DFT results

HfS2 (Pa-3) by PET-MAD-S 1.6 (machine-learned potential) => relative energy E_rel (reference: P42/nmc structure) -29.90 meV per atom